Q: What does r2SCAN+D3(BJ) give for the (110) surface of ZrCu2Zn (space group Fm-3m) (4.3 Å film)?
A: The surface formation energy is 2.04 J m⁻².

Task: estimate the mBEEF result for the (110) surface of MgZrPd2 (space group Fm-3m) (9.2 Å film).
Answer: surface formation energy 1.34 J m⁻²

Q: What does PBEsol+SOC give for the (10-10) surface of Nb2CoAl3 (space group P63/mmc) (4.4 Å film) (remark: doubtful: it includes the strain energy of another functional's geometry)?
A: The surface formation energy is 2.20 J m⁻².

Q: What does DFT (r2SCAN) give for the (010) surface of Sc2Te3 (space group C2/c) (6.1 Å film)?
A: The surface formation energy is 0.40 J m⁻².

Task: estimate the r2SCAN+SOC result for the (100) surface of FeCuAl (space group P4/nmm) (4.4 Å film).
Answer: surface formation energy 2.05 J m⁻²

Q: What does DFT (PBEsol) give for the (010) surface of SrMg5In2 (space group Immm) (13.0 Å film)?
A: The surface formation energy is 0.68 J m⁻².

Task: estimate the DFT (PBEsol) result for the (010) surface of NiCu5Al4 (space group Cm) (4.1 Å film).
Answer: surface formation energy 1.56 J m⁻²

Q: What does hybrid DFT (HSE06) give for the (110) surface of CaMgLa2 (space group P4/mmm) (14.1 Å film) (remark: doubtful: it includes the strain energy of another functional's geometry)?
A: The surface formation energy is 0.69 J m⁻².

Task: estimate the PET-MAD-S 1.6 (machine-learned potential) result for the (10-10) surface of Hf2GaN (space group P63/mmc) (8.3 Å film).
Answer: surface formation energy 2.48 J m⁻²

Q: What does DFT (r2SCAN) give for the (100) surface of HfSe (space group I41md) (5.3 Å film)?
A: The surface formation energy is 1.47 J m⁻².

Q: What does r2SCAN+SOC give for the (100) surface of LaRu2Si2N (space group I4/mmm) (6.1 Å film)?
A: The surface formation energy is 2.07 J m⁻².

Task: estimate the hybrid DFT (HSE06) result for the (110) surface of Nb3MoRu (space group Cmcm) (8.7 Å film) (remark: doubtful: it includes the strain energy of another functional's geometry).
Answer: surface formation energy 3.01 J m⁻²

Task: estimate the r2SCAN+D3(BJ) result for the (11-20) surface of GaAl2N2P (space group P3m1) (6.7 Å film).
Answer: surface formation energy 1.03 J m⁻²

Q: What does hybrid DFT (HSE06) give for the (111) surface of NbW (space group Fd-3m) (18.5 Å film) (remark: doubtful: it includes the strain energy of another functional's geometry)?
A: The surface formation energy is 3.22 J m⁻².

Q: What does HISS give for the (110) surface of Fe2PtPdNi2 (space group P4/mmm) (3.7 Å film) (remark: doubtful: it includes the strain energy of another functional's geometry)?
A: The surface formation energy is 1.63 J m⁻².

Task: estimate the MEAM (force field) result for the (10-10) surface of Pt5Al (space group P-62m) (16.6 Å film).
Answer: surface formation energy 2.15 J m⁻²